Calculated properties

Q: What does r2SCAN+rVV10 give for Pt(111)/MgCu$_{2}$(111), fit 4?
A: The ideal work of separation (W$_{sep}$) is 3.98 J/m^2, the shortest nearest-neighbour distance across the interface is 2.45 Å and the junction contact potential is 1.86 eV.

Task: estimate the r2SCAN+rVV10 result for ZnO(0001)A/MgAl$_{2}$Se$_{4}$(0001).
Answer: ideal work of separation (W$_{sep}$) 1.05 J/m^2, shortest nearest-neighbour distance across the interface 1.77 Å and interfacial dipole 0.528 eV

Q: What does r2SCAN+rVV10 give for Zr(0001)/TaS$_{2}$(0001), fit 2?
A: The ideal work of separation (W$_{sep}$) is 3.13 J/m^2, the shortest nearest-neighbour distance across the interface is 2.51 Å and the junction contact potential is -1.79 eV.

Task: estimate the r2SCAN+rVV10 result for PbZrO$_{3}$(011)/Sr$_{3}$P$_{4}$(010).
Answer: ideal work of separation (W$_{sep}$) 1.23 J/m^2, shortest nearest-neighbour distance across the interface 2.43 Å and interfacial dipole 0.588 eV